ordered TiSi0.75Ge0.25 (space group P2/m, monoclinic), (001) in-plane biaxial strain of +2.4%
functional: GGA-PBEsol
maximum first-shell Ge–neighbour separation r_max: 3.021 angstrom
out-of-plane strain normal to (001): -2.173 %

ordered Ge0.25Si0.75O2 (space group Pmmm, orthorhombic)
functional: GGA-PBEsol
maximum first-shell Ge–neighbour separation r_max: 1.892 angstrom

Ti2SiGe (space group Pmma)
functional: r²SCAN
maximum first-shell Ge–neighbour separation r_max: 2.602 angstrom

ordered GeS0.25Te0.75 (space group Pm, monoclinic), (001) in-plane biaxial strain of +1.5%
functional: rev-vdW-DF2
remark: doubtful
maximum first-shell Ge–neighbour separation r_max: 3.310 angstrom

Ge5Si9 (space group Imm2, orthorhombic)
functional: GGA-PBEsol
maximum first-shell Ge–neighbour separation r_max: 2.429 angstrom

PdNiGeSi (space group Pm), at 3 GPa
functional: r²SCAN
maximum first-shell Ge–neighbour separation r_max: 2.788 angstrom
volumetric strain: -1.846 %

SnGeSi2O8 (space group P2/m, monoclinic), (001) in-plane biaxial strain of +0.75%
functional: GGA-PBEsol
maximum first-shell Ge–neighbour separation r_max: 1.924 angstrom
out-of-plane strain normal to (001): -0.804 %

GeSi5 (space group Pmma, orthorhombic), under 1.5 GPa pressure
functional: GGA-PBE
maximum first-shell Ge–neighbour separation r_max: 2.410 angstrom
volumetric strain: -1.702 %

SnGeHf2O8 (space group Cmm2), at 4 GPa
functional: GGA-PBE
maximum first-shell Ge–neighbour separation r_max: 1.942 angstrom
volumetric strain: -1.908 %

ordered Ge0.5Si0.5O2 (space group P2_1/c, monoclinic), [010] axis strained uniaxially by +1%
functional: GGA-PBEsol
maximum first-shell Ge–neighbour separation r_max: 1.902 angstrom
strain averaged over the two transverse directions: -0.302 %

IrNi3Ge2Si2 (space group Pm), +4.5% biaxial strain in the (100) plane
functional: GGA-PBEsol
maximum first-shell Ge–neighbour separation r_max: 2.867 angstrom
out-of-plane strain normal to (100): -3.974 %

Na2In2GeS6 (space group Cc), +1.6% uniaxial strain along [001]
functional: GGA-PBEsol
maximum first-shell Ge–neighbour separation r_max: 2.242 angstrom
strain averaged over the two transverse directions: -0.419 %

Sn2Ge2SSe3 (space group Pm, monoclinic), (001) in-plane biaxial strain of +3%
functional: r2SCAN+rVV10
maximum first-shell Ge–neighbour separation r_max: 2.612 angstrom
out-of-plane strain normal to (001): -1.942 %

SnSiGeO6 (space group P1), -3% biaxial strain in the (001) plane
functional: r²SCAN
maximum first-shell Ge–neighbour separation r_max: 1.753 angstrom
out-of-plane strain normal to (001): 1.500 %

GeSi3 (space group C2/m), +0.75% uniaxial strain along [100]
functional: GGA-PBE
maximum first-shell Ge–neighbour separation r_max: 2.451 angstrom
strain averaged over the two transverse directions: -0.127 %

ordered Ge0.125Si0.875 (space group C2/m, monoclinic), (010) in-plane biaxial strain of +0.75%
functional: r²SCAN
maximum first-shell Ge–neighbour separation r_max: 2.412 angstrom
out-of-plane strain normal to (010): -0.334 %